First-principles data

r2SCAN gives KCaCoH6 (F-43m, cubic) a frequency of the lowest Γ-point optical mode (negative values denote imaginary frequencies) of 148.3 cm⁻¹, an average electronic part of the relative permittivity of 3.486, an orientationally averaged refractive index in the long-wavelength limit of 1.867 and a birefringence Δn (ne − no) of 0.000.